Computed values

| Formula | Symmetry | Case | Functional | Mean electron velocity over the first 50 nm of travel (E = 100 kV/cm, T = 500 K) [10⁷ cm/s] | Monte Carlo electron mobility along the field at 500 K [cm2/V·s] |
|---|---|---|---|---|---|
| CuAlS2 | Pna21 | bands: hse06, direction: fastest, kelvin: 500, field: 100, length: 50 | ensemble Monte Carlo (on r2SCAN's valleys corrected by HSE06) | 1.33 | 290 |